Simulation summary

With r²SCAN+rVV10, we obtain for TlCuZrSe₃ (Cmcm) (remark: without LO-TO splitting) a top optical phonon of 229 cm⁻¹. With PBEsol, we obtain for AuSb₃ (R3̄m) a density of 9.23 g/cm³ and a states at Fermi level of 0.48 per eV per atom. Calculations on Na₃H(OH)₂ (C2) with r2SCAN (remark: without LO-TO splitting) yield a top optical phonon of 3673 cm⁻¹. Calculations on GaMoO₄ (C2/m) with r²SCAN, of the electrons alone, at long wavelengths yield a birefringence of 0.673 and a refractive index of 2.586. Calculations on Ti₃WRu₄ (Im3̄m) with r2SCAN yield an energy of formation of -0.5 eV per atom. Calculations on RbKAgPS₄ (I4̄) with r2SCAN yield a calculated least direct gap of 3.01 eV. With HSE06, we obtain for rhombohedral CsGeCl₃ (R3m) a volume of 34 Å³ per atom. Calculations on NaLi2NbSe4 (C2/m) with r²SCAN+rVV10 yield a volume of 21 Å³ per atom. Calculations on NaLaTiO4 (P4/nmm) with a calculation of effective masses (r²SCAN on HSE06's structure, without spin-orbit coupling) (remark: or more) yield an electron mass in the heaviest direction of 50 mₑ and a hole mass in the heaviest direction of 50 mₑ. With r²SCAN, fully quasi-harmonic, we obtain for Nb₄SnB₂S (P6̄m2) a mean linear thermal expansion at 300 K in the full quasi-harmonic approximation by r2SCAN of 7.0 10⁻⁶/K. Calculations on KCuO₂ (Cmcm) (temperature: 300) with Boltzmann equation in PET-MAD, on a structure that the potential relaxed and DFT didn't yield a mean lattice thermal conductivity at 300 K by the Boltzmann equation in a learned potential of 3.97 W/(m K), a lattice thermal conductivity in its best direction at 300 K by the Boltzmann equation in a learned potential of 9.20 W/(m K), a lattice thermal conductivity in its worst direction at 300 K by the Boltzmann equation in a learned potential of 1.04 W/(m K), a ratio of the best direction's lattice thermal conductivity to the worst's at 300 K by the Boltzmann equation in a learned potential of 8.87, a mean lattice thermal conductivity with one isotope of each element at 300 K by the Boltzmann equation in a learned potential of 4.03 W/(m K) and a mean width of the phonons, as a share of their frequency, at 300 K by the Boltzmann equation in a learned potential of 4.7 %. Calculations on RbHTe (P6₃mc) with r2SCAN yield a calculated least direct gap of 2.44 eV. With r²SCAN+rVV10 with independent particles and r²SCAN+rVV10's gap, where absorption reaches 1 per μm, we obtain for CdInAlTe₄ (I4̄) (remark: by direct transitions alone, 0.13 eV above the indirect gap) a photon energy at which absorption reaches 1 per μm of 1.84 eV. Calculations on Be₄Al₃B₄ (I4/mmm) with PBEsol, harmonic yield a lowest optical phonon at Γ (negative if imaginary) by PBEsol of 172 cm⁻¹, a highest phonon at Γ without the LO shift by PBEsol of 868 cm⁻¹, a lowest phonon among the waves that double the cell (negative if imaginary) by PBEsol of 116 cm⁻¹, a most imaginary phonon (negative, or 0 if there is none) by PBEsol of 0 cm⁻¹, a top of the phonon spectrum by PBEsol of 870 cm⁻¹ and a mean phonon frequency by PBEsol of 463 cm⁻¹. With r2SCAN, we obtain for U₂Ru₃Ga (R3̄m) a Fermi velocity of 2.33 10⁵ m/s. Calculations on LuOCl (R3̄m) with r2SCAN yield a density of 6.65 g/cm³, an energy above competing phases of -94 meV/atom and a cohesive energy of 6.21 eV/atom. With r²SCANh, we obtain for AcBiO₂Se (Cm) an energy of formation of -2.2 eV per atom. Calculations on LiNb₂Se₄ (Pnnm) with anisotropic Eliashberg theory in r²SCAN yield a superconducting temperature by anisotropic Eliashberg theory in r2SCAN of 10.1 K. Calculations on Sc₂Ta₄O₂Se₁₁ (C2/m) with r²SCAN+rVV10 yield an energy of formation of -1.4 eV per atom. With a learned potential, on a structure that the potential relaxed and DFT didn't, we obtain for CaMgAl (Pnma) a volume by a learned potential, on a structure that it relaxed and DFT didn't of 25.74 Å³ per atom, a formation energy by a learned potential, on a structure that it relaxed and DFT didn't of -0.169 eV per atom and an energy above rivals by a learned potential, on a structure that it relaxed and DFT didn't of 50 meV per atom. Calculations on BaAu2Ga2 (I4/mmm) with r2SCAN yield a net moment of 0.0 μB per atom. With r2SCAN, we obtain for NaAuCd₄As₂ (R3̄m) an energy of formation of -0.3 eV per atom. With r²SCAN+rVV10, we obtain for PtO₂ (R3̄m) a hole mass in the heaviest direction of 4.349 mₑ, a holes' distance to the next band at their edge of 1.66 eV and a mean hole mass within the layers of 4.35 mₑ. With HSE06, we obtain for AlTh₂SiN₅ (Ima2) a calculated band gap of 2.9 eV.